Simulation summary

When TaFe6Ge6 (P6/mmm) is calculated with DFT (r2SCAN), the compression modulus is 148 GPa.
We ran DFT (r2SCAN) on monoclinic Ru3OsGa4Al4 (#5) and found that its compression modulus is 190 GPa.
We ran DFT (r2SCAN) on tetragonal ZnBiSb (#92) and found that its compression modulus is 40 GPa.
We ran r2SCAN+rVV10 on rhombohedral SnGeTe2 (#160) and found that its compression modulus is 35 GPa.
We ran r2SCAN+U on orthorhombic CuPd3O4 (#65) and found that its compression modulus is 176 GPa.
We ran DFT (r2SCAN) on rhombohedral Bi3V3O11 (#148) and found that its compression modulus is 86 GPa.
We ran r2SCAN+rVV10 on rhombohedral PrNdTe2 (#160) and found that its compression modulus is 63 GPa.
When Bi2ThO4F2 (C2/c) is calculated with DFT (r2SCAN), the compression modulus is 26 GPa.
When triclinic CsAlSi7Te12 (#1) is calculated with DFT (PBEsol), the compression modulus is 6 GPa.
When orthorhombic RaBa2Cu2O5 (#63) is calculated with r2SCAN+U, the compression modulus is 89 GPa.
When SrPtO2 (Pmmm) is calculated with DFT (r2SCAN), the compression modulus is 121 GPa.
We ran r2SCAN+rVV10 on orthorhombic TlCuHfTe3 (#63) and found that its compression modulus is 38 GPa.